Computed values

| crystal | symmetry | system | functional | remark | result |
|---|---|---|---|---|---|
| anatase titania | No. 141 | Ni_Ti center, overall spin moment 1 μB when the defect charge is +1, 0 μB when it is 0 | HISS | the same atoms are lower as another defect; a lower electronic state was found; such barriers missed their lab check, and real ones can be far lower | classical activation energy for electron capture at charge +1, from the CC diagram 0.63 eV; Marcus barrier height for electron trapping at the defect with charge +1 0.43 eV |
| monoclinic hafnium dioxide | - | C_O-Sn_Hf, 3-coordinate O site, mean O–Hf bond length 2.08 Å, spin-only moments 1 μB (charge +3) and 0 μB (charge +2) | HISS | it has rearranged away from the named sites; one charge is never the lowest (negative U); the host also self-traps holes; such barriers missed their lab check, and real ones can be far lower | classical hole capture barrier at charge +2 from the configuration coordinate diagram 0.53 eV; Marcus barrier for valence-band hole capture by the +2 charge state 0.26 eV |
| wurtzite gallium(III) nitride | No. 186 | F_N-Sc_Ga, overall spin moment 1 μB when the defect charge is +1, 0 μB when it is 0 | DD-r2SCAN | one charge is never the lowest (negative U); it has rearranged away from the named sites; such barriers missed their lab check, and real ones can be far lower | classical activation energy for electron capture at charge +1, from the CC diagram 0.00 eV; Marcus barrier height for electron trapping at the defect with charge +1 0.00 eV; classical hole capture barrier at charge 0 from the configuration coordinate diagram 0.52 eV; Marcus barrier for valence-band hole capture by the 0 charge state 0.58 eV |
| theta-aluminium oxide | - | V_Al center, Al site with O coordination number 4 and average bond distance 1.77 Å, supercell moment 2 μB for charge -1, 1 μB for charge -2, metastable atomic arrangement for charge -2 | DD-r2SCAN | from an extrapolated curve; such barriers missed their lab check, and real ones can be far lower | classical activation energy for electron capture at charge -1, from the CC diagram 1.89 eV; classical hole capture barrier at charge -2 from the configuration coordinate diagram 0.85 eV |
| bixbyite indium sesquioxide | No. 206 | N_O-V_In, 6-coordinate In site, mean In–O bond length 2.19 Å, spin-only moments 0 μB (charge +2) and 1 μB (charge +1) | HSE06 hybrid DFT | it has rearranged away from the named sites; one charge is never the lowest (negative U); from an extrapolated curve; such barriers missed their lab check, and real ones can be far lower | classical activation energy for electron capture at charge +2, from the CC diagram 0.29 eV; Marcus barrier height for electron trapping at the defect with charge +2 0.28 eV |
| beta-gallia | - | S_O-V_O, 3-fold Ga-coordinated O site (mean distance 1.91 Å) and 3-fold Ga-coordinated O site (mean distance 1.91 Å), total magnetic moment 0 μB for q = +2 and 1 μB for q = +1, metastable configuration for q = +2 | HSE06 hybrid DFT | one charge is never the lowest (negative U); one vibration describes it poorly; from an extrapolated curve; such barriers missed their lab check, and real ones can be far lower | classical activation energy for electron capture at charge +2, from the CC diagram 0.10 eV; Marcus barrier height for electron trapping at the defect with charge +2 0.08 eV |
| 3C-carborundum | - | Ir_Si center, overall spin moment 0 μB when the defect charge is +1, 1 μB when it is 0 | HSE06 hybrid DFT | from an extrapolated curve; such barriers missed their lab check, and real ones can be far lower | classical activation energy for electron capture at charge +1, from the CC diagram 0.01 eV |
| wurtzite aluminium nitride | No. 186 | Ti_Al center, overall spin moment 1 μB when the defect charge is 0, 2 μB when it is -1 | HSE06 hybrid DFT | such barriers missed their lab check, and real ones can be far lower | classical activation energy for electron capture at charge 0, from the CC diagram 0.00 eV; Marcus barrier height for electron trapping at the defect with charge 0 0.00 eV |